crystal & symmetry & system & method & average volume per atom [A^3/atom] \\
\hline
Sc2InGaN4 & P3m1 & -0.8% uniaxial strain along [0001] & r2SCAN & 14 \\